Within r2SCAN, N on P's site next to O on P's site in zinc-blende InP in F-43m (charge +1, Cs symmetry, local vibrational mode: the 5th highest of 6, shared by the defect's N and O) (remark: the structure may be metastable in r2SCAN) is found to have a harmonic wavenumber shift Δν for ¹⁵N-for-¹⁴N substitution at the defect's nitrogen atom of -7.7 1/cm and an isotopic shift in harmonic frequency when the defect's ¹⁶O is replaced by ¹⁸O of -17.7 1/cm.
Al on Mg's site next to B on Mg's site in MgO in Fm-3m (charge +2, Cs symmetry, local vibrational mode: the 2nd highest of 4) was studied in r2SCAN (remark: its lab check passed, but had no case like this), where its Δω_harm (¹¹B→¹⁰B at defect B) equals 41.6 1/cm and its Δω_harm (¹⁶O → ¹⁸O at an O site 1.41 Å from the defect B) equals -8.7 1/cm.
Within r2SCAN, a vacancy–C defect pair (v(Si)–C(Si)) in 3C-silicon carbide (3C polytype, charge -1, Cs symmetry, local vibrational mode: the highest of 3, mostly of atoms other than the defect's C, in a phonon gap) (remark: its lab check passed, but had no case like this) is found to have a Δω_harm (¹²C→¹³C at defect C) of -1.2 1/cm.
A B-on-Ga substitution in wurtzite gallium nitride in No. 186 (charge +1, C3v symmetry, local vibrational mode: the highest of 6, 2-fold degenerate) was studied in r2SCAN, where its Δω_harm (¹¹B→¹⁰B at defect B) equals 30.0 1/cm.
Within r2SCAN, an O–Si defect pair (O(i)–Si(In)) in bixbyite indium oxide in No. 206 (charge -1, C1 symmetry, local vibrational mode: the 2nd highest of 6 found about its light atoms, mainly a stretch of O-Si) (remark: its lab check passed, but had no case like this; further local modes may be missing) is found to have a ²⁸Si→³⁰Si isotope shift of the harmonic frequency for the defect's Si atom of -11.8 1/cm, an isotopic shift in harmonic frequency when the defect's ¹⁶O is replaced by ¹⁸O of -3.0 1/cm and a Δω_harm (¹⁶O → ¹⁸O at an O site 1.64 Å from the defect Si) of -23.0 1/cm.
Within r2SCAN, a H–Ge defect pair (H(i)–Ge(Al)) in wurtzite aluminum nitride in No. 186 (charge 0, Cs symmetry, local vibrational mode: the 3rd highest of 3) is found to have a deuterium isotopic shift Δν in the harmonic approximation (D substituted for the defect H) of -369.5 1/cm and a harmonic frequency ratio r = ω(H)/ω(D) for deuterium substitution of the defect's hydrogen of 1.368.
Within r2SCAN, Ga on Ge's site next to interstitial O in diamond-cubic Ge in Fd-3m (at the measured lattice, charge -1, C1 but nearly Cs symmetry, local vibrational mode: the 2nd highest of 2) is found to have an isotopic shift in harmonic frequency when the defect's ¹⁶O is replaced by ¹⁸O of -15.2 1/cm.
A S–N defect pair (S(P)–N(P)) in zinc-blende gallium phosphide in No. 216 (charge +1, Cs symmetry, local vibrational mode: the 2nd highest of 3) was studied in r2SCAN, where its harmonic wavenumber shift Δν for ¹⁵N-for-¹⁴N substitution at the defect's nitrogen atom equals -14.5 1/cm.